According to r²SCAN+rVV10 with HSE06 band edges, orthorhombic strontium hydride (011)/cubic cadmium selenide (110) has a valence band discontinuity ΔE$_v$ (positive if higher in SrH$_2$) of -1.05 eV and a conduction band discontinuity ΔE$_c$ (positive if higher in SrH$_2$) of 1.77 eV.

At the r²SCAN+rVV10 with HSE06 band edges level, perovskite yttrium scandate (001)/tetragonal copper gallium diselenide (110), coincidence cell 2 shows a valence band discontinuity ΔE$_v$ (positive if higher in YScO$_3$) of -2.03 eV and a conduction band discontinuity ΔE$_c$ (positive if higher in YScO$_3$) of 2.91 eV.